Formula & Symmetry & Case & Theory & Result \\
\hline
Mg4N2S & Fd-3m & Mg vacancy & the study of a defect (r²SCAN+rVV10, against HSE06's band edges, with one trapped carrier's self-interaction removed) & E$_{f}$(defect) at E$_{F}$ = (E$_{V}$ + E$_{C}$)/2 for the most favorable chemical potentials 3.98 eV \\
Bi2MgTe4 & C2/m & Mg on Bi's site & the study of a defect (r²SCAN+rVV10, against HSE06's band edges) & E$_{f}$(defect) at E$_{F}$ = (E$_{V}$ + E$_{C}$)/2 for the most favorable chemical potentials 0.20 eV \\
LaAu$_{3}$O$_{6}$ & P2$_{1}$/m, no. 11 & N dopant on an O site & the study of a defect (r²SCAN, against HSE06's band edges) & E$_{f}$(defect) at E$_{F}$ = (E$_{V}$ + E$_{C}$)/2 for the most favorable chemical potentials 3.89 eV \\
Nd$_{3}$MgAlS$_{7}$ & P6$_{3}$, no. 173 & P dopant on a S site & the study of a defect (r²SCAN, against HSE06's band edges) & E$_{f}$(defect) at E$_{F}$ = (E$_{V}$ + E$_{C}$)/2 for the most favorable chemical potentials 1.19 eV \\
ordered Mg$_{0.8}$Cd$_{0.2}$S & I4/m, no. 87 & N dopant on a S site & the study of a defect (r²SCAN, against HSE06's band edges) & E$_{f}$(defect) at E$_{F}$ = (E$_{V}$ + E$_{C}$)/2 for the most favorable chemical potentials 2.34 eV \\
Lu$_{3}$BiS$_{6}$ & Ia$\bar{3}$, no. 206 & Fe dopant on a Lu site & the study of a defect (r²SCAN, against HSE06's band edges) & E$_{f}$(defect) at E$_{F}$ = (E$_{V}$ + E$_{C}$)/2 for the most favorable chemical potentials 0.88 eV \\
rock-salt CaO & Fm-3m & interstitial Ag & the study of a defect (r²SCAN, against HSE06's band edges, with one trapped carrier's self-interaction removed) & E$_{f}$(defect) at E$_{F}$ = (E$_{V}$ + E$_{C}$)/2 for the most favorable chemical potentials 6.48 eV; interstitial incorporation energy of silver from its elemental phase, with the Fermi level at the centre of the band gap 6.48 eV \\
ZnGaSnSb$_{3}$ & Imm2, no. 44 & Ge dopant on a Ga site & the study of a defect (r²SCAN+rVV10, against HSE06's band edges) & E$_{f}$(defect) at E$_{F}$ = (E$_{V}$ + E$_{C}$)/2 for the most favorable chemical potentials 0.49 eV \\
Cu7GaAl6O14 & C2/m & N on O's site & the study of a defect (r²SCAN, against HSE06's band edges, with one trapped carrier's self-interaction removed) & E$_{f}$(defect) at E$_{F}$ = (E$_{V}$ + E$_{C}$)/2 for the most favorable chemical potentials 2.83 eV \\
YBiAl2O6 & P21/m & interstitial Na & the study of a defect (r²SCAN, against HSE06's band edges) & E$_{f}$(defect) at E$_{F}$ = (E$_{V}$ + E$_{C}$)/2 for the most favorable chemical potentials 5.46 eV; interstitial incorporation energy of sodium from its elemental phase, with the Fermi level at the centre of the band gap 3.64 eV \\
Bi$_{2}$MgS$_{4}$ & C2/m, no. 12 & Pb dopant on a Bi site & the study of a defect (r²SCAN+rVV10, against HSE06's band edges) & E$_{f}$(defect) at E$_{F}$ = (E$_{V}$ + E$_{C}$)/2 for the most favorable chemical potentials 0.25 eV \\
WSi2N4 & P63/mmc & C on N's site & the study of a defect (r²SCAN+rVV10, against HSE06's band edges) & E$_{f}$(defect) at E$_{F}$ = (E$_{V}$ + E$_{C}$)/2 for the most favorable chemical potentials 1.33 eV \\